Calculated properties

Sc2HfZr4 (R3m)
functional: DFT (r2SCAN)
(ρλ)_max (worst transport axis): 29.7 ×10⁻¹⁶ Ω m²
transport spin polarization P_t: -5 %

ordered Ba0.5Sr0.5ZnIn (P-3m1)
functional: DFT (r2SCAN)
average Ba Bader charge: 1.24 e
average Sr Bader charge: 1.30 e
average Zn Bader charge: -0.53 e
average In Bader charge: -0.74 e

HfTiIr2As2 (Pm)
functional: DFT (r2SCAN)
d_NN(Ir–As): 2.53 Å
d_NN(Ti–Ir): 2.53 Å
d_NN(Hf–Ir): 2.61 Å

NiTeSe2 (R-3m)
functional: DFT (r2SCAN)
plasma frequency: 4.01 eV
rms band velocity at the Fermi level: 5.21 ×10⁵ m/s
bulk resistivity × electron mean free path: 16.8 ×10⁻¹⁶ Ω m²
lowest plasma frequency ω_p: 2.12 eV
largest principal value of ω_p: 4.68 eV
product of resistivity and electron mean free path along the most favourable axis: 12.6 ×10⁻¹⁶ Ω m²

La3InCrS7 (P1)
functional: DFT (r2SCAN)
net magnetic moment μ: 0.0 Bohr magnetons per atom

V2Mn2Fe2GeSi (P-4m2)
functional: DFT (r2SCAN)
C11: 479 GPa
C12: 160 GPa
C13: 162 GPa
C33: 477 GPa
C44: 160 GPa
C66: 159 GPa

Ag5Zn6Ga (Immm)
functional: DFT (r2SCAN)
Ga 4p orbital occupancy per atom: 3.3
DOS-weighted average of E − E_F over occupied Ga 4p states: -3.86 eV

ordered TiFe2Ge0.25Si0.75 (R-3m)
functional: DFT (r2SCAN)
E_form: -0.5 eV/atom

LaPdPtGa (P-3m1)
functional: DFT (r2SCAN)
N(E_F): 0.46 per eV per atom

HfNi2Pt (P4/mmm)
functional: DFT (r2SCAN)
volume per atom: 14 Å^3/atom

Cu2Zn3(SO4)2(OH)6·4H2O (P-1)
functional: DFT (r2SCAN)
C45: 5.7 GPa
C46: -2.2 GPa
C56: -3.5 GPa

FeCH3PO3·H2O (P21)
functional: r²SCAN+rVV10
energy offset ΔE to the next same-spin valence band: 1.80 eV

Sr2Cu3Ga5 (P-4m2)
functional: DFT (r2SCAN)
remark: metallic, and in good metals electrons carry most of the heat
bulk-to-shear modulus ratio: 2.41
longitudinal elastic wave velocity (v_l): 4.13 km s⁻¹
shear-wave speed c_s: 2.13 km s⁻¹
average sound velocity: 2.39 km s⁻¹
Debye temperature T_D: 265 K
amorphous limit of the lattice thermal conductivity: 0.65 W/(m·K)

C14H24LiP (P-1)
functional: r²SCAN+rVV10
⟨V_Bader⟩(Li): 3.9 Å³
⟨V_Bader⟩(C): 10.9 Å³
⟨V_Bader⟩(P): 7.0 Å³
⟨V_Bader⟩(H): 6.8 Å³

Ca3Zn6Sn5 (Pmmn)
functional: DFT (r2SCAN)
nearest-neighbour spacing d(Zn–Zn): 2.58 Å
d_NN(Zn–Sn): 2.64 Å
d_NN(Ca–Sn): 3.24 Å
d_NN(Ca–Zn): 3.31 Å

Pd2ZnSi (Cmcm)
functional: DFT (r2SCAN)
absorptive part of the interband relative permittivity at 0.5 eV: 42
absorptive part of the interband relative permittivity at 0.75 eV: 49
absorptive part of the interband relative permittivity at 1 eV: 41
absorptive part of the interband relative permittivity at 1.25 eV: 24
absorptive part of the interband relative permittivity at 1.5 eV: 19
absorptive part of the interband relative permittivity at 2 eV: 20

AuSbAs2 (R3m)
functional: DFT (r2SCAN)
(ρλ)_max (worst transport axis): 8.69 ×10⁻¹⁶ Ω m²

CmFeC2 (Amm2)
functional: DFT (r2SCAN)
nearest-neighbour spacing d(C–C): 1.41 Å
d_NN(Fe–C): 1.93 Å
nearest-neighbour distance d(Cm–C): 2.66 Å

KMnP (P4/nmm)
functional: r²SCAN with spin–orbit coupling
MAE/V: 0.34 MJ/m³
E_MCA: 0.14 meV per magnetic atom

Pd4Cu4Zn (I4/mmm)
functional: DFT (r2SCAN)
V_zz(Pd): -1.92 ×10²¹ V/m²
Pd-site field-gradient asymmetry parameter: 0.80
unsigned quadrupole coupling constant (QCC) of Pd: 30.7 MHz
maximum palladium nuclear quadrupole resonance (NQR) frequency: 8.40 MHz
V_zz(Cu): 2.20 ×10²¹ V/m²
Cu-site field-gradient asymmetry parameter: 0.50

LaMgZn17 (R3m)
functional: DFT (r2SCAN)
remark: metallic, and in good metals electrons carry most of the heat
bulk-to-shear modulus ratio: 1.87
longitudinal elastic wave velocity (v_l): 4.47 km s⁻¹
shear-wave speed c_s: 2.50 km s⁻¹
average sound velocity: 2.78 km s⁻¹
Debye temperature T_D: 330 K
amorphous limit of the lattice thermal conductivity: 0.84 W/(m·K)

Ti3Ru4Al (R-3m)
functional: DFT (r2SCAN)
mean imaginary dielectric constant ε₂ due to interband transitions at wavelengths of 800 to 2500 nm: 13

Ga(OH)3 (R-3)
functional: DFT (r2SCAN)
H 1s orbital occupancy per atom: 0.3
occupied H 1s band centre relative to the VBM: -5.06 eV

Ni2FeGeO6 (P1)
functional: r²SCAN+U
K_0: 213 GPa